Simulation summary

When an isolated pair of neutral Be and Cs atoms (lowest electronic state found, relative to the separate atoms) is calculated with scalar-relativistic MP2 (remark: not checked against measurements), the energy relative to the separated atoms at R = 2.6 Å is 0.898 eV, the energy relative to the separated atoms at R = 2.8 Å is 0.611 eV, the energy relative to the separated atoms at R = 3 Å is 0.430 eV and the energy relative to the separated atoms at R = 3.25 Å is 0.196 eV. We ran scalar-relativistic ωB97M-V on the aluminum–gold neutral-atom pair in isolation (lowest electronic state found, relative to the separated-atom limit) (remark: not checked against measurements) and found that its energy relative to the separated atoms at R = 0.6 Å is 833.9 eV, its energy relative to the separated atoms at R = 0.7 Å is 494.7 eV, its energy relative to the separated atoms at R = 0.8 Å is 306.9 eV, its energy relative to the separated atoms at R = 0.9 Å is 194.8 eV, its energy relative to the separated atoms at R = 1 Å is 123.4 eV and its energy relative to the separated atoms at R = 1.1 Å is 77.90 eV. When the phosphorus–cadmium neutral-atom pair in isolation (lowest electronic state found, relative to the separated-atom limit) is calculated with scalar-relativistic ωB97M-V (remark: not checked against measurements), the energy relative to the separated atoms at R = 0.25 Å is 7752.0 eV, the energy relative to the separated atoms at R = 0.3 Å is 5155.3 eV, the energy relative to the separated atoms at R = 0.35 Å is 3583.8 eV, the energy relative to the separated atoms at R = 0.4 Å is 2515.4 eV, the energy relative to the separated atoms at R = 0.45 Å is 1806.3 eV and the energy relative to the separated atoms at R = 0.5 Å is 1331.7 eV. When the beryllium–zinc neutral-atom pair in isolation (lowest electronic state found, relative to the separated-atom limit) is calculated with scalar-relativistic PBE0 (remark: not checked against measurements), the energy relative to the separated atoms at R = 0.1 Å is 8511.1 eV, the energy relative to the separated atoms at R = 0.125 Å is 5928.5 eV, the energy relative to the separated atoms at R = 0.15 Å is 4312.0 eV, the energy relative to the separated atoms at R = 0.2 Å is 2459.4 eV, the energy relative to the separated atoms at R = 0.25 Å is 1509.6 eV and the energy relative to the separated atoms at R = 0.3 Å is 987.1 eV. We ran scalar-relativistic r2SCAN on the cobalt–ruthenium neutral-atom pair in isolation (lowest electronic state found, relative to the separated-atom limit) (remark: not checked against measurements; r2SCAN's free Co atom has a configuration that isn't the lowest in CCSD(T)) and found that its energy relative to the separated atoms at R = 0.9 Å is 177.0 eV, its energy relative to the separated atoms at R = 1 Å is 104.6 eV, its energy relative to the separated atoms at R = 1.1 Å is 61.51 eV, its energy relative to the separated atoms at R = 1.2 Å is 35.60 eV, its energy relative to the separated atoms at R = 1.3 Å is 20.12 eV and its energy relative to the separated atoms at R = 1.4 Å is 10.92 eV. When an isolated pair of neutral La and Ta atoms (lowest electronic state found, relative to the separate atoms) is calculated with scalar-relativistic r2SCAN (remark: not checked against measurements; r2SCAN's free La atom has a configuration that isn't the lowest in CCSD(T); lacks spin-orbit coupling, which matters here), the energy relative to the separated atoms at R = 1.1 Å is 191.3 eV, the energy relative to the separated atoms at R = 1.2 Å is 122.8 eV, the energy relative to the separated atoms at R = 1.3 Å is 78.46 eV, the energy relative to the separated atoms at R = 1.4 Å is 49.83 eV, the energy relative to the separated atoms at R = 1.5 Å is 30.64 eV and the energy relative to the separated atoms at R = 1.6 Å is 17.91 eV. When the neon–barium neutral-atom pair in isolation (lowest electronic state found, relative to the separated-atom limit) is calculated with scalar-relativistic ωB97M-V (remark: not checked against measurements; the basis may hold a barely bound electron too tightly), the energy relative to the separated atoms at R = 0.35 Å is 2795.3 eV. We ran scalar-relativistic MP2 on the sulfur–argon neutral-atom pair in isolation (lowest electronic state found, relative to the separated-atom limit) (remark: not checked against measurements) and found that its energy relative to the separated atoms at R = 2.2 Å is 1.428 eV, its energy relative to the separated atoms at R = 2.4 Å is 0.826 eV, its energy relative to the separated atoms at R = 2.6 Å is 0.401 eV, its energy relative to the separated atoms at R = 2.8 Å is 0.180 eV, its energy relative to the separated atoms at R = 3 Å is 0.069 eV and its energy relative to the separated atoms at R = 3.25 Å is 0.008 eV.